First-principles data

HSE06@PBE gives Sb substituting for S in HgS (P3221) (1 in 12) a calculated occupied-unoccupied gap of 0.866 eV, a net spin magnetisation per cell of 1 μ_B and a largest on-site spin moment of 0.256 μ_B.